| compound | symmetry | case | functional | remark | result |
|---|---|---|---|---|---|
| Co₄FeMn₈ | No. 12 | at a pressure of 8 GPa | DFT (PBEsol) | doubtful | net magnetic moment μ 0.07 μB per atom |
| Cd₂K₂SSeTe | No. 8 | biaxially strained by -1.5% in the (001) plane | DFT (PBEsol) | - | elastic strain energy 1.709 meV/atom; average in-plane stress (tensile positive) -0.514 GPa |
| Co5Pt2 | C2/m | - | EAM (force field) | without LO-TO splitting | highest optical phonon frequency at Γ 261 cm-1 |
| Hf₄Sn₅Zn₂ | No. 10 | - | DFT (PBEsol) | - | formation energy from the elements -0.24 eV per atom |
| Ge₂N₂O | No. 36 | sheared by +3.38% between the [100] and [010] axes | rMGGAC | doubtful | harmonic average of the effective mass of holes over crystal directions 1.533 m_0 |
| AgAuSSe₂Si | No. 4 | - | PET-MAD-S 1.6+D3(BJ) (machine-learned potential) | doubtful: it relaxed to a cell whose proportions differ from the given one's by over 8% | formation energy from the elements -0.34 eV per atom |
| C₆H₂Ga₂Cl₂O₄ | No. 2 | - | vdW-DF2 | - | theoretical smallest valence-to-conduction band gap at the same k-point 1.471 eV |
| iron(III) bromide | No. 148 | at a pressure of 2 GPa | DFT-LDA | - | net magnetic moment μ 0.00 μB per atom |